DFT results

Fe₂CaSiP (I4mm) by MACE-MPA-0 (machine-learned potential) → formation energy -0.7 eV per atom
InGa3Te2Se2 (R3m) by r2SCAN+D4 → formation energy -0.5 eV per atom
Ta2VCo2Ni (C2/m) by optPBE-vdW → formation energy -0.3 eV per atom
MgLaNO (Pmc21) by LDA → formation energy -2.2 eV per atom
CrCu5 (Cmmm) by r2SCAN+rVV10 (remark: not the ground state) → formation energy 0.1 eV per atom
LuCu2GaS4 (I-4) by r2SCAN → formation energy -1.0 eV per atom
Cd3ZnO4 (P-43m) by MS-B86bl → formation energy -0.9 eV per atom
OsZrSi (P6̄2m) by SevenNet-l3i5 (machine-learned potential) → formation energy -0.8 eV per atom
GaTi (Cmcm) by MS-PBEl (remark: doubtful: it includes the strain energy of another functional's geometry) → formation energy -0.5 eV per atom
Sc2N (R-3m) by rMS-RPBEl → formation energy -1.2 eV per atom
ZrSc₂Zn₂ (I4/mmm) by PBEsol → formation energy -0.2 eV per atom
Co₂WVZr₂Si₄ (C222) by mBEEF (remark: doubtful: it includes the strain energy of another functional's geometry) → formation energy -0.4 eV per atom
ZnHgMgS₃ (Cm) by PET-OMAD-S (machine-learned potential) → formation energy -0.8 eV per atom
SnLiBa (P6₃/mmc) by LDA → formation energy -0.5 eV per atom
Sc₃GaSe₃Te₃ (Pm) by rVV10 → formation energy -1.1 eV per atom
SnIn₄Sb (P4mm) by LDA → formation energy 0.0 eV per atom
BeS (P3̄m1) by r2SCAN+rVV10 → formation energy -1.1 eV per atom [observed: BeS (zincblende, F-43m): formation enthalpy = -56 kcal/mol, or -1.21 eV/atom (298.15 K, solution calorimetry)]
Cu₂YMg (P6₃/mmc) by HSE06 (remark: doubtful: it includes the strain energy of another functional's geometry) → formation energy -0.2 eV per atom
GaNbZrC (P6₃mc) by HSE06 → formation energy -0.8 eV per atom
Al₂Co₄NbTi (Pmm2) by HSE06 (remark: doubtful: it includes the strain energy of another functional's geometry) → formation energy 0.0 eV per atom
NiMoTiHf (F4̄3m) by HSE06 → formation energy -0.2 eV per atom
FeMn₂Nb₃ (P4/mmm) by MACE-MPA-0 (machine-learned potential) → formation energy -0.1 eV per atom
In₂HgSe₄ (P4̄2m) by r2SCAN+D3(BJ) → formation energy -0.6 eV per atom
NbSrO₃ (Imma) by TM (remark: doubtful: it includes the strain energy of another functional's geometry) → formation energy -3.0 eV per atom
InCuLaSr (F4̄3m) by r2SCAN → formation energy -0.3 eV per atom
BiCdP (C2) by r2SCAN → formation energy 0.0 eV per atom
Ti2Nb4Ni5Ru (I4mm) by optB86b-vdW (remark: doubtful: it includes the strain energy of another functional's geometry) → formation energy -0.2 eV per atom
Zn₃Cd₂MgSe₆ (Pmm2) by PET-OMAD-S+D3(BJ) (machine-learned potential) → formation energy -0.6 eV per atom
TaTiGe (P4/nmm) by LDA (remark: doubtful: it includes the strain energy of another functional's geometry) → formation energy -0.5 eV per atom
Cu₃As (Pm3̄m) by HSE06 → formation energy 0.2 eV per atom [observed: Cu3As (phase not stated): formation enthalpy = -2.8 kcal/mol (298 K)]
Nb2PdSi2 (Immm) by MS1 → formation energy -0.6 eV per atom
SnIn₂Ca₃ (Cmmm) by HSE06 → formation energy -0.5 eV per atom